rhombohedral AlY3Te6 (#148); DFT-r2SCAN; cell volume per atom: 32.8 Å³ per atom
tetragonal WCs2Cl4I2 (#139); PET-MAD-S 1.6 (machine-learned potential); cell volume per atom: 34.2 Å³ per atom
rhombohedral IrTe6I3 (#167); DFT (LDA); cell volume per atom: 32.4 Å³ per atom
tetragonal Al5Ir (#123); PET-OMat-S (machine-learned potential); cell volume per atom: 15.7 Å³ per atom
cubic BiScCa2O6 (#225); SevenNet-0 (machine-learned potential); cell volume per atom: 14.1 Å³ per atom
orthorhombic GaCu2Ni3 (#65), +1% uniaxial strain along [001]; DFT-PBEsol; cell volume per atom: 11.1 Å³ per atom
trigonal In4NP3 (#156); DFT-r2SCAN; cell volume per atom: 23.1 Å³ per atom
Ta2NbC3 (Cmcm); DFT-r2SCAN; cell volume per atom: 11.2 Å³ per atom